| crystal | system | method | remark | substitutional energy [eV] |
|---|---|---|---|---|
| orthorhombic perovskite KNbO3 | Mo incorporated on the Nb sublattice (Mo_{Nb}), 1 of 6 replaced | r2SCAN+D3(BJ)-ATM | doubtful: the cell isn't fully relaxed | 3.17 |